When a neutral Si atom on C's site in clean diamond(001)-2×1 (1.01 nm² slab cell) is calculated with RPBE//r2SCAN+rVV10 (remark: r2SCAN+rVV10 missed its lab check; its electronic state is in doubt), the segregation energy to the 2nd atomic layer from the 9th (negative = energetically favored) is -2.40 eV, the E_seg(9→3), inter-row site, negative = favourable is -1.99 eV, the E_seg, 9th → 4th layer, between dimer rows (negative if favorable) is -1.45 eV and the E(layer 6) − E(layer 9) is -0.07 eV. We ran r2SCAN on r2SCAN+rVV10 geometries on a free-standing (111)-cut slab of Pbca TiO₂ (brookite) containing 4 layers of metal atoms (indices for (a, b, c) = (9.2, 5.4, 5.1) Å, 4 H₂O(ads) per 74 Å² on each side) (remark: not checked against measurements; sensitive to the arrangement of H) and found that its abs. face-to-face vacuum-level offset is 0.00 eV. We ran hybrid DFT (HSE06) on O vacancy with added H near the amorphous ZrO₂/amorphous Al₂O₃ interface (distance from interface 1 into the amorphous Al₂O₃: 5.2 Å) (remark: one site in one model; the passivant doesn't stay bonded at the defect) and found that its net spin magnetic moment in charge state +2 is 1 μB, its shortest interatomic distance from the H atom to a bonded neighbour, O, charge state +2 is 0.984 angstrom, its IAO atomic charge of H for the defect in charge state +2 is 0.38 e and its Hirshfeld spin on the main spin-bearing atom, Al, q = +2 is 0.34 μB. When interstitial Au in 1T-HfS2 (P-3m1) is calculated with G0W0@r2SCAN + r2SCAN+rVV10 relaxation energies (remark: a lower state may be missing; spin-orbit coupling matters here, and is left out; less sure for a partly filled d or f shell; a charge may not be stable; not converged with the cell's size; not checked against measurements), the (1+/2+) thermodynamic transition level above the valence band edge is 0.41 eV. We ran optB88-vdW//rev-vdW-DF2 on the reaction MoHCp2* → MoH(Cp)* + (Cp)* on Mo/Si-terminated tetragonal MoSi2(110) (remark: this method puts whole depositions too far uphill) and found that its ΔE_rxn (species adsorbed separately) is -0.63 eV. When the etch step CF3I(g) → CF3 (on 1 O) + I (on 1 Ge) (CF3I breaking its C-I bond) on clean rutile GeO₂(110) surface (periodic slab with a lateral area of 1.07 nm²) is calculated with r2SCAN+rVV10 (remark: sensitive to the slab's thickness; charges from the smooth valence density), the net Bader charge on the Ge atom involved in the reaction at the transition state is 2.33 e, the net Bader charge on the O atom involved in the reaction at the transition state is -1.18 e, the net Bader charge on the C atom involved in the reaction at the transition state is 2.32 e and the net Bader charge on the I atom involved in the reaction at the transition state is -0.20 e. We ran DFT (r2SCAN) on a Si dangling bond with three N back-bonds and added SH near the Si₃N₄ interface on the polar faces of GaN (depth 1.0 Å in a-Si₃N₄ from interface 2 with the N face (0001̄) of GaN) (remark: one site in one model; a lower structure may be missing; the passivant also bonds to other atoms; the passivant doesn't stay bonded at the defect; the defect moves or rebonds away from this site; a nearby site is lower; a lower state of another sort isn't counted; the same calculation in HSE06 missed its lab check) and found that its E(+2/0) − EV, with EV of GaN is 1.66 eV. When aqueous-phase [Au(C₂H₄NO₂)(OH)]− (linear, singlet, ligand bound by 1 amine N; ligand, in any protonation state: glycinate) is calculated with B3LYP-D4/C-PCM with no outer waters, the O–H bond length of the H with the most positive partial charge is 0.969 angstrom, the E_ZPE is 216.2 kJ mol⁻¹ and the CN of Au is 2. When an N atom (bonded to 3 Ge at 1.82 to 1.92 Å; 3.7 Å from the defect's centre; 0.9 Å into the amorphous GeO2 from the interface) at a Ge dangling bond (backed by three Ge) (charge -1; 0.5 Å into the Ge from the interface) in a stack of nitrided GeO₂ layer on (001)-oriented Ge is calculated with HSE06 ΔSCF (remark: atoms' shifts narrowly missed their lab check; one small model of the interface), the defect-induced shift in the N 1s binding energy of the same atom is -0.38 eV. When a phosphorus–vacancy defect pair (PSi–VN) in β-silicon nitride (at the N site with 3 Si neighbors (average distance 1.74 Å), spin moment 1 μB in the +1 charge state and 0 μB in the 0 charge state) is calculated with hybrid DFT (HSE06) (remark: one charge is never the lowest (negative U); such values missed their lab check), the E(q = +1, Req of q = 0) − E(q = +1, Req of q = +1) is 0.85 eV, the SHR in charge state +1, from the geometry of charge state 0 is 17, the 1D effective phonon energy ħΩ, charge +1, +1/0 CCD is 43 meV, the E(q = 0, Req of q = +1) − E(q = 0, Req of q = 0) is 0.98 eV, the SHR in charge state 0, from the geometry of charge state +1 is 17 and the 1D effective phonon energy ħΩ, charge 0, +1/0 CCD is 52 meV. When oxygen vacancy (V_O) close to the interface between amorphous La₂O₃ and amorphous SiO₂ (5.9 Å into the amorphous SiO2 from interface 1, total charge 0, reaction: Si-Si + H2 → Si-H + H-Si) is calculated with hybrid DFT (HSE06) (remark: one path at one site in one model; not checked against measurements), the IS energy referenced to the separated reactants, neutral site and gas-phase H₂ is 0.00 eV, the apparent activation energy relative to the separated neutral site and gas-phase H₂ is 1.99 eV and the final-state energy on the reaction path, measured from the unreacted neutral site and isolated H₂ is -0.60 eV. We ran harmonic transition-state theory on r2SCAN+rVV10//rev-vdW-DF2 on SiHCl₃(ads) → SiCl₃(ads) + H(ads) on the Rh(100) surface (remark: the same calculation in rev-vdW-DF2 missed its lab check on barriers; it probably has a faster way to split; the saddle is mainly another motion than the bond's breaking) and found that its log10 of the forward rate constant in s⁻¹ at 200 °C is 10.1, its log10 of the forward rate constant in s⁻¹ at 300 °C is 10.4, its log10 of the forward rate constant in s⁻¹ at 400 °C is 10.7, its log10(k_rev/s⁻¹) at 300 °C, per site at unit coverages is -8.0 and its log10 of the reaction probability per gas-surface collision at 300 °C is 0.0.